Computed values

PET-OMat-S (machine-learned potential) gives VRuSi (No. 157) (remark: doubtful) a heat of formation of -0.49 eV per atom.
SCAN predicts that ScV2N2Cl (No. 187) has a heat of formation of -1.22 eV per atom.
MS2 predicts that Cs2AuPBr6 (P4/mmm) (remark: doubtful: it includes the strain energy of another functional's geometry) has a heat of formation of -0.92 eV per atom.
LDA predicts that TiNb (No. 166) (remark: doubtful: it includes the strain energy of another functional's geometry) has a heat of formation of 0.21 eV per atom.
PBE+D3(BJ) predicts that W3ZrS3Se5 (No. 156) has a heat of formation of -0.79 eV per atom.
PET-OMat-S (machine-learned potential) gives Zr2NCl (No. 187) a heat of formation of -1.19 eV per atom.
MACE-MPA-0 (machine-learned potential) predicts that ordered Mg0.25Cd0.75O (No. 156) has a heat of formation of -1.51 eV per atom.
rev-vdW-DF2 predicts that SnZnSSe (No. 187) has a heat of formation of -0.47 eV per atom.
SCAN gives HfTaN2 (No. 187) (remark: doubtful: it includes the strain energy of another functional's geometry) a heat of formation of -1.54 eV per atom.
GGA-PBE gives Cu2ZnO4 (No. 141) (remark: doubtful: it includes the strain energy of another functional's geometry) a heat of formation of -0.71 eV per atom.
SevenNet-l3i5 (machine-learned potential) gives cubic GeTe (Fm-3m) a heat of formation of -0.08 eV per atom. Experiment gives GeTe (R3m) a formation enthalpy of -7.8 kcal/mol (298 K).
LDA predicts that Ca3SnBr8 (No. 156) has a heat of formation of -2.12 eV per atom.